{"formula": "NbN", "sg": "P-6m2, No. 187", "case": "manganese interstitial migration", "xc": "DFT-r2SCAN", "QTAIM charge of Mn in the ground-state configuration [e]": 0.02, "magnetic moment of the manganese atom in the minimum-energy configuration [Bohr magnetons]": 0, "ground-state relaxation volume [Å3]": 15.3, "d_min(Mn-N) in the lowest-energy configuration [angstrom]": 1.75}
{"formula": "W", "sg": "Pm-3n", "case": "Mn on W's site, the lowest of the inequivalent sites", "xc": "DFT-r2SCAN", "q_Bader(Mn) [e]": 0.10, "μ(Mn) [Bohr magnetons]": 2.62, "trace of the relaxation volume tensor [Å3]": -4.0, "minimum Mn-W distance [angstrom]": 2.80}